{"compound": "CaMgS2", "space_group": "P4/mmm, tetragonal", "method": "DFT-PBEsol", "direction-averaged n(0)": 2.355, "optical anisotropy Δn (ne − no)": -0.007}
{"compound": "Cd2GeO4", "space_group": "C2/m", "method": "DFT-r2SCAN", "remark": "doubtful: two programs disagree under PBEsol", "direction-averaged n(0)": 2.238}